Simulation summary

With r2SCAN, we obtain for the recoil ejection of HfCl from the surface of amorphous HfO<sub>2</sub> with 6.7 OH per 100 Å², then with 6.7 OH per 100 Å² replaced by Cl (outward normal kick, whole HfCl moiety with shared ligands, anchored by 3 Hf-O, 3 Hf-Cl and 1 Cl-Hf bonds, Hf 3.66 Å below the highest atom, 1.19 nm² cell, 0 K) (remark: not checked against measurements; a learned potential made the glass) an energy to remove a neutral HfCl fragment to infinity without any relaxation of 19.06 eV.
Calculations on the recoil ejection of F from the surface of pristine Mo(100) after an uptake of 2.5 F atoms nm⁻² (topmost F, bonded to 2 Mo atoms of the slab, initial velocity along the outward normal, 0.79 nm² supercell, T = 0 K) with r2SCAN+rVV10 on r2SCAN geometries (remark: the same calculation in r2SCAN missed its lab check on differences between elements' cohesive energies) yield a vertical dissociation energy for removing a neutral fluorine atom at fixed geometry of 5.66 eV.
With RPBE on r2SCAN geometries, we obtain for the recoil ejection of Ti from the surface of clean TiN(100) after replacing N with 3 Cl at 2.8 nm⁻² (kick along the outward normal to Ti, 1 Ti-N and 4 Ti-Cl bonds to the surface, 0.48 Å below the highest atom, 0.71 nm² cell at 0 K) (remark: not checked against measurements; the free atom's calculated spin isn't the real one's) a vertical dissociation energy for removing a neutral titanium atom at fixed geometry of 9.35 eV.
Calculations on the recoil ejection of SiF from the surface of Si(111), with one Cl on each top Si atom, then modified (Cl replaced by F: 2.6 per nm²) (kick along the outward normal to the group SiF as a whole, which has 3 Si-Si bonds to the surface and whose Si lies 2.06 Å below the highest atom, 1.15 nm² cell at 0 K) with r2SCAN (remark: this method missed its lab check on differences between elements' cohesive energies) yield an energy to remove a neutral SiF fragment to infinity without any relaxation of 6.18 eV.